With DD-RSH-CAM, we obtain for Ni in an interstitial position (Niᵢ) in tetragonal PbTiO₃ (remark: this charge state isn't settled) a distance from the Ni atom to its nearest neighbour, O (charge +3) of 1.82 Å, a distance from the Ni atom to its nearest neighbour, O (charge +2) of 1.85 Å, a distance from the Ni atom to its nearest neighbour, O (charge +1) of 1.98 Å and a distance from the Ni atom to its nearest neighbour, O (charge 0) of 1.97 Å.